Simulation summary

- Al₀.₇₅Sc₀.₂₅N, layered hexagonal, buckling suppressed by constraint, In dopant on 12.5% of cation sites, stress-free, one quasi-random Al30Sc12In6N48 cell: r2SCAN+rVV10 (remark: not checked against measurements) ΔE vs. wurtzite (B4) 155.4 meV per formula unit